Computed values

According to PET-OMat-S+D3(BJ) (machine-learned potential), InGa₇Te₃Se₅ [P3m1] has a lowest Γ-point phonon frequency excluding acoustic modes (imaginary reported as negative) of 12.52 1/cm.